Q: What does r²SCAN+rVV10 give for HgCdAs4 in Pc?
A: The heat of formation is -0.03 eV atom⁻¹.

Q: What does DFT-r2SCAN give for CaSn3F12 in P21?
A: The heat of formation is -2.95 eV atom⁻¹.

Task: estimate the DFT-r2SCAN result for Ir3Sn2O10 in Cmmm.
Answer: heat of formation -1.28 eV atom⁻¹

Q: What does r²SCAN+rVV10 give for CmIn31As32 in P-43m?
A: The heat of formation is -0.37 eV atom⁻¹.

Q: What does DFT-r2SCAN give for SmPdSn in Pnma?
A: The heat of formation is -0.99 eV atom⁻¹.

Task: estimate the DFT-HSE06 result for MgTiN2 in R-3m.
Answer: heat of formation -1.45 eV atom⁻¹

Q: What does r²SCAN+rVV10 give for TlSi6 in P-3m1?
A: The heat of formation is 0.09 eV atom⁻¹.

Q: What does DFT-r2SCAN give for NiBaP in P63/mmc?
A: The heat of formation is -0.86 eV atom⁻¹.

Task: estimate the DFT-r2SCAN result for orthorhombic perovskite HgKF3.
Answer: heat of formation -2.17 eV atom⁻¹

Q: What does DFT-HSE06 give for NaCsGe2O5 in P21/c?
A: The heat of formation is -1.80 eV atom⁻¹.

Task: estimate the DFT-r2SCAN result for MgLaNF2 in P4/mmm.
Answer: heat of formation -2.80 eV atom⁻¹

Q: What does r²SCAN+rVV10 give for ZnTi2CsSb5 in Cmmm?
A: The heat of formation is -0.37 eV atom⁻¹.

Task: estimate the DFT-r2SCAN result for Ga2Ni3Ge in P63/mmc.
Answer: heat of formation -0.37 eV atom⁻¹

Task: estimate the DFT-r2SCAN result for Nb15FeLaSr7O48 in P1.
Answer: heat of formation -3.07 eV atom⁻¹

Q: What does DFT-HSE06 give for IrYO3 in R-3?
A: The heat of formation is -2.04 eV atom⁻¹.

Q: What does DFT-r2SCAN give for V7Ag8PoF48 in C2/m?
A: The heat of formation is -2.46 eV atom⁻¹.

Q: What does r²SCAN+D4 give for Li4(C6H4BO3)(C6H4O3N)3·4H2O in P1?
A: The heat of formation is -0.57 eV atom⁻¹.

Task: estimate the DFT-r2SCAN result for GaIr2 in P2/m (no spin).
Answer: heat of formation -0.25 eV atom⁻¹

Task: estimate the r²SCAN+rVV10 result for SrRb2B3CN2 in C2.
Answer: heat of formation -0.70 eV atom⁻¹

Q: What does DFT-r2SCAN give for TaGa2SbO8 in Pc?
A: The heat of formation is -2.22 eV atom⁻¹.

Q: What does DFT-r2SCAN give for Pt3BaLi2 in P6/mmm?
A: The heat of formation is -0.78 eV atom⁻¹.

Task: estimate the DFT-r2SCAN result for ordered Hf0.2Ti0.8O2 in P42/mnm.
Answer: heat of formation -3.39 eV atom⁻¹

Q: What does DFT-r2SCAN give for Mo12ZrLu6EuO48 in P1?
A: The heat of formation is -2.67 eV atom⁻¹.

Q: What does DFT-r2SCAN give for Th2CAs in R-3m?
A: The heat of formation is -1.01 eV atom⁻¹.

Task: estimate the r²SCAN+D3 result for OsBr3 in P63/mcm.
Answer: heat of formation -0.15 eV atom⁻¹

Q: What does DFT-r2SCAN give for IrRuP2 in P21/m?
A: The heat of formation is -0.59 eV atom⁻¹.

Task: estimate the DFT-r2SCAN result for Mg4Al6O13 in I-43m.
Answer: heat of formation -3.11 eV atom⁻¹

Q: What does r²SCAN+rVV10 give for Mn3BaKAs3 in P4/nmm?
A: The heat of formation is -0.88 eV atom⁻¹.

Task: estimate the r²SCAN+rVV10 result for Nb8Tl11Se16 in R3m.
Answer: heat of formation -0.76 eV atom⁻¹

Q: What does DFT-r2SCAN give for Co7SrSi3 in P4/nmm?
A: The heat of formation is -0.29 eV atom⁻¹.

Q: What does DFT-r2SCAN give for Sn12GdSr2RbO16 in P3?
A: The heat of formation is -1.78 eV atom⁻¹.

Q: What does r²SCANh give for PdGe11O24 in C2?
A: The heat of formation is -1.67 eV atom⁻¹.